[HSE06] β-Si3N4 in P63/m, P on N's site, charge +1, spin 1/2, on the N site with 3 Si at a mean 1.73 Å, about C3h symmetry, nucleus: N with 3 Si at 1.71 to 1.74 Å, 2.99 Å from the atom with the most spin, mean of 6 alike (remark: this charge is never the stable one): smallest-magnitude principal value of the ¹⁴N hyperfine tensor = 0.74 MHz, intermediate-magnitude principal value of the ¹⁴N hyperfine tensor = 0.78 MHz, largest-magnitude principal value of the ¹⁴N hyperfine tensor = 2.94 MHz, core-polarization contribution to the ¹⁴N isotropic hyperfine coupling constant = -0.55 MHz